{"compound": "Br4 Mo1 O1", "space_group": "I4, no. 79", "system": "O-site F (F_O), 1 in 5", "method": "r2SCAN meta-GGA", "remark": "doubtful: it includes the strain energy of another functional's geometry", "substitutional energy [eV]": -0.55}
{"compound": "Al6 Pt1 Sr1", "space_group": "P4/mmm, no. 123", "system": "neutral missing Al atom (v_Al) (5-fold site), 32-atom cell", "method": "rVV10", "DOS within ~0.4 eV of E_F [states/eV per atom]": 0.333}
{"compound": "Ag1 Er1 Te2", "space_group": "P-421m, no. 113", "method": "PBEsol+U+SOC", "highest spin magnetic moment among all atomic sites [μ_B]": 2.799, "highest atom-resolved orbital moment m_L in absolute value [μ_B]": 3.331}
{"compound": "Cu1 Ga1 Te2", "space_group": "P3m1, no. 156", "system": "(11-20) face, 4.2 Å film", "method": "DFT-LDA", "electron affinity (EA) [eV]": 3.56}
{"compound": "O3 Pb1 Sn1", "space_group": "C2/m, no. 12", "system": "(100) face, 12.6 Å film", "method": "DFT (PBEsol)", "electron affinity (EA) [eV]": 4.40}
{"compound": "Cr3Ir", "space_group": "Pm-3n", "system": "Pt substituting for Ir, 1 in 8", "method": "DFT (PBEsol)", "DOS within ~0.4 eV of E_F [states/eV per atom]": 1.353}
{"compound": "double perovskite La2ZnPtO6", "system": "(010) face, 11.4 Å film", "method": "DFT (PBEsol)", "surface formation energy [J m⁻²]": 1.40}
{"compound": "Rh5Ge3", "space_group": "Pbam", "system": "(100) surface, 5.4 Å film", "method": "r²SCAN+D3(BJ)-ATM", "remark": "doubtful: it includes the strain energy of another functional's geometry", "surface formation energy [J m⁻²]": 1.90}